Computed values

At the CCSD(T)//ωB97X-D3(BJ) level, the gas-phase dissociation MoMe6 → MoMe5 + CH3 (remark: not checked against measurements) shows a bond dissociation energy (BDE) at 0 K of 1.09 eV. According to CCSD(T)//ωB97X-D3(BJ), the gas-phase dissociation BCl2(OtBu) → BCl2 + OtBu (remark: not checked against measurements) has a bond dissociation energy (BDE) at 0 K of 5.88 eV. According to B2GP-PLYP-D3(BJ)//ωB97X-D3(BJ), the gas-phase dissociation TeCl(NiPr2) → Te(NiPr2) + Cl (remark: not checked against measurements) has a bond dissociation energy (BDE) at 0 K of 2.66 eV. At the B2GP-PLYP-D3(BJ)//ωB97X-D3(BJ) level, the gas-phase dissociation CoCp(PMe3) → Co(PMe3) + Cp (remark: not checked against measurements; a ground state's spin is unsure) shows a bond dissociation energy (BDE) at 0 K of 4.17 eV. According to CCSD(T)//ωB97X-D3(BJ), the gas-phase dissociation SiF3(OtBu) → SiF3 + OtBu (remark: not checked against measurements) has a bond dissociation energy (BDE) at 0 K of 5.61 eV. At the r²SCAN-D4//ωB97X-D3(BJ) level, the gas-phase dissociation PCl2(hmds) → PCl2 + hmds (hmds: bis(trimethylsilyl)amido) (remark: not checked against measurements) shows a bond dissociation energy (BDE) at 0 K of 3.33 eV. At the ωB97M-V//ωB97X-D3(BJ) level, the gas-phase dissociation Co(EtCp)F → CoF + EtCp (remark: not checked against measurements; a ground state's spin is unsure; spin-contaminated) shows a bond dissociation energy (BDE) at 0 K of 3.48 eV. At the B2GP-PLYP-D3(BJ)//ωB97X-D3(BJ) level, the gas-phase dissociation PdCl2(tmeda) → PdCl2 + tmeda (tmeda: tetramethylethylenediamine) (remark: not checked against measurements) shows a bond dissociation energy (BDE) at 0 K of 3.59 eV. According to r²SCAN-D4//ωB97X-D3(BJ), the gas-phase dissociation Pt(MeCp)HMe2 → Pt(MeCp)Me2 + H (remark: not checked against measurements) has a bond dissociation energy (BDE) at 0 K of 2.82 eV. At the PBE0-D3(BJ)//ωB97X-D3(BJ) level, the gas-phase dissociation WO2(NEt2)2 → WO(NEt2)2 + O (remark: not checked against measurements) shows a bond dissociation energy (BDE) at 0 K of 7.17 eV. According to B2GP-PLYP-D3(BJ)//ωB97X-D3(BJ), the gas-phase dissociation Hf(CF3)(NMe2)3 → Hf(CF3)(NMe2)2 + NMe2 (remark: not checked against measurements) has a bond dissociation energy (BDE) at 0 K of 4.47 eV. At the PBE0-D3(BJ)//ωB97X-D3(BJ) level, the gas-phase dissociation Sb(NEtMe)2(OH) → Sb(NEtMe)2 + OH (remark: not checked against measurements) shows a bond dissociation energy (BDE) at 0 K of 3.53 eV.